Compound & Symmetry & System & Method & Remark & Result \\
\hline
corundum (Al$_2$O$_3$) & - & N$_{i}$, charge state -3, free-carrier scattering neglected, directionally averaged & r2SCAN + T-matrix and Boltzmann transport & this method missed its lab check on dopants that give free carriers; the defect's scattering is probably a little low & critical defect density n$_c$ for a 10% loss of lattice thermal conductivity (LTC) at 300 K 2.2e+19 cm^-3; critical defect density n$_c$ for a 50% loss of lattice thermal conductivity (LTC) at 300 K 4e+20 cm^-3 \\
baddeleyite-type HfO$_2$ & - & O vacancy, threefold-coordinated O site, neutral, directionally averaged & r2SCAN + T-matrix and Boltzmann transport & this method missed its lab check; the host's anharmonic force constants fit less well than usual; a lower structure may have been missed; this charge state may not be the stable one & critical defect density n$_c$ for a 10% loss of lattice thermal conductivity (LTC) at 300 K 8e+19 cm^-3 \\
MgO & Fm-3m & Sc on Mg's site, charge +1, no free-carrier scattering & PBEsol (partly with r2SCAN force constants) + T-matrix and Boltzmann transport & the same calculation in r2SCAN missed its lab check on dopants that give free carriers; the defect's scattering is probably a little low & critical defect density n$_c$ for a 10% loss of lattice thermal conductivity (LTC) at 300 K 9.2e+19 cm^-3 \\
bixbyite In$_2$O$_3$ & Ia$\bar{3}$, #206 & H$_{i}$, q = +1, without phonon-carrier scattering & r2SCAN + T-matrix and Boltzmann transport & this method missed its lab check on dopants that give free carriers; the defect's scattering is probably a little low & critical defect density n$_c$ for a 10% loss of lattice thermal conductivity (LTC) at 300 K 2.3e+20 cm^-3 \\
4H-CSi & - & Sb$_{C}$, 4H structure, hexagonal C lattice site, charge-neutral, spin moment 1 μ$_B$, orientation-averaged & r2SCAN + T-matrix and Boltzmann transport & this method missed its lab check; leaves out scattering by the defect's spin or reorientation & critical defect density n$_c$ for a 10% loss of lattice thermal conductivity (LTC) at 300 K 1.1e+18 cm^-3; critical defect density n$_c$ for a 50% loss of lattice thermal conductivity (LTC) at 300 K 3.6e+19 cm^-3 \\
rhombohedral zinc indium gallium oxide (ZnInGaO$_4$) & R3m, #160 & P$_{Zn}$, modeled as ordered, net charge +3 per defect, ignoring phonon scattering by free carriers, mean over all directions & r2SCAN + T-matrix and Boltzmann transport & this method missed its lab check on dopants that give free carriers; the defect's scattering is probably a little low; the real, disordered material conducts heat much less well & critical defect density n$_c$ for a 10% loss of lattice thermal conductivity (LTC) at 300 K 1.5e+19 cm^-3; critical defect density n$_c$ for a 50% loss of lattice thermal conductivity (LTC) at 300 K 3e+20 cm^-3 \\
zinc-blende AsGa & - & Ni$_{i}$, neutral charge state & HSE06 (partly with r2SCAN force constants) + T-matrix and Boltzmann transport & the same calculation in r2SCAN missed its lab check & critical defect density n$_c$ for a 10% loss of lattice thermal conductivity (LTC) at 300 K 1e+19 cm^-3; critical defect density n$_c$ for a 50% loss of lattice thermal conductivity (LTC) at 300 K 1.8e+20 cm^-3 \\
diamond (C) & - & Te$_{C}$, q = +2, without phonon-carrier scattering & PBEsol (partly with r2SCAN force constants) + T-matrix and Boltzmann transport & the same calculation in r2SCAN missed its lab check on dopants that give free carriers; from a small supercell, whose images affect the defect strongly & critical defect density n$_c$ for a 10% loss of lattice thermal conductivity (LTC) at 300 K 1.1e+18 cm^-3; critical defect density n$_c$ for a 50% loss of lattice thermal conductivity (LTC) at 300 K 1.7e+19 cm^-3 \\